Simulation summary

Y3Pd2Sn3 (P-62m) by DFT (r2SCAN) => electric field gradient Vzz at Y 4.24 ×10²¹ V/m², asymmetry parameter of the electric field gradient at Y 0.69, electric field gradient Vzz at Pd 8.43 ×10²¹ V/m², asymmetry parameter of the electric field gradient at Pd 0.00, unsigned quadrupole coupling constant (QCC) of Pd 135 MHz, highest NQR transition frequency for Pd 40.4 MHz
BiSb3O9 (P2_1/m) by DFT (r2SCAN) => electric field gradient Vzz at Bi -10.3 ×10²¹ V/m², asymmetry parameter of the electric field gradient at Bi 0.47, unsigned quadrupole coupling constant (QCC) of Bi 105 MHz, highest NQR transition frequency for Bi 17.1 MHz
FrPaAs2 (R-3m) by r2SCAN+rVV10 => electric field gradient Vzz at Fr -40.3 ×10²¹ V/m², asymmetry parameter of the electric field gradient at Fr 0.00, electric field gradient Vzz at Pa 24.0 ×10²¹ V/m², asymmetry parameter of the electric field gradient at Pa 0.00, electric field gradient Vzz at As 4.59 ×10²¹ V/m², asymmetry parameter of the electric field gradient at As 0.00
SrAsH (P21/m) by DFT (r2SCAN) => electric field gradient Vzz at Sr -0.64 ×10²¹ V/m², asymmetry parameter of the electric field gradient at Sr 0.45, unsigned quadrupole coupling constant (QCC) of Sr 4.71 MHz, highest NQR transition frequency for Sr 0.772 MHz, electric field gradient Vzz at As 27.9 ×10²¹ V/m², asymmetry parameter of the electric field gradient at As 0.00
Y2Bi4S9 (P-3c1) by r2SCAN+rVV10 => electric field gradient Vzz at Y 1.02 ×10²¹ V/m², asymmetry parameter of the electric field gradient at Y 0.00
CoRu4Ir4 (I4/mmm) by DFT (r2SCAN) => electric field gradient Vzz at Co -0.89 ×10²¹ V/m², asymmetry parameter of the electric field gradient at Co 0.00, unsigned quadrupole coupling constant (QCC) of Co 9.03 MHz, highest NQR transition frequency for Co 1.93 MHz, electric field gradient Vzz at Ru 2.16 ×10²¹ V/m², asymmetry parameter of the electric field gradient at Ru 0.19
Ba6N3Se (P2_1/m) by r2SCAN+rVV10 => electric field gradient Vzz at Se -5.21 ×10²¹ V/m², asymmetry parameter of the electric field gradient at Se 0.56
LiGaSeS (Cc) by DFT (r2SCAN) => electric field gradient Vzz at Li 0.08 ×10²¹ V/m², asymmetry parameter of the electric field gradient at Li 0.25, unsigned quadrupole coupling constant (QCC) of Li 0.077 MHz, highest NQR transition frequency for Li 0.039 MHz, electric field gradient Vzz at Ga 0.58 ×10²¹ V/m², asymmetry parameter of the electric field gradient at Ga 0.60